Ga4SiC4 [P6_3mc] by r²SCAN → heat of formation 0.4 eV/atom
CeNdS2 [R-3m] by r²SCAN+rVV10 → ρ_calc 6.08 g/cm³, signed distance to the hull of all other phases (positive above) -2 meV atom⁻¹, density of states at the Fermi level 0.64 per eV per atom
La2Te2S [Cmc21], (130) surface by r²SCAN+rVV10 → VBM depth below vacuum 5.0 eV
HfGeO4 [I41/a], species: O2 by r²SCAN → decomposition energy per O2 released 5.56 eV per molecule, mass of O2 liberated in step 1 per unit mass of starting material 10.2 %
Sc3Se [Cmcm], (010) surface by r²SCAN → non-dissociative NH3 adsorption energy with the r2SCAN functional -1.18 eV
NiV9O15 [P-1] by r²SCAN+rVV10 (remark: the magnetic order is undecided) → magnetic moment 0.6 Bohr magnetons per atom
TlTi8Nb8Sb7O48 [P1] by r²SCAN → heat of formation -2.6 eV/atom
CaGeSe2 [Pm] by r²SCAN → V/N 26 Å3/atom
ZrMnPd6 [P4/mmm], (112) surface by r²SCAN → CO adsorption energy using the regularized-restored SCAN (r²SCAN) functional -2.067 eV
Hf2Mn3Ge (10-10) [P6_3/mmc] by r²SCAN → specific surface energy 1.9 J/m^2
Ca3InN3 [P6_3/m] by r²SCAN → K0 80 GPa
Fe5Zn3 [Cmmm] by r²SCAN → ρ_calc 7.94 g/cm³, signed distance to the hull of all other phases (positive above) 18 meV atom⁻¹, cohesive energy Ec 3.47 eV/atom, density of states at the Fermi level 0.44 per eV per atom
FeZr24W7N48 [Cm] by r²SCAN → heat of formation -1.4 eV/atom
Ti2Ni3Ge [P63/mmc], (10-12) surface by r²SCAN → specific surface energy 2.1 J/m^2
Hf6PtAl2 (21-31) [P-62m] by r²SCAN → specific surface energy 2.1 J/m^2
LaAlTeO6 [P-31c] by HSE06 → V/N 13 Å3/atom